First-principles data

HSE06 ΔSCF on r2SCAN geometries predicts that a Zn atom (neighbours O at 1.85, 1.93, 2.02 and 2.07 Å; nearest metal Ga at 2.93 Å) in a-InGaZnO₄ (defect-free, quenched sample 4) (remark: not checked against measurements; a learned potential made the glass) has a Zn 2p chemical shift in binding energy, referenced to the average of all Zn sites in the defect-free film of -0.09 eV.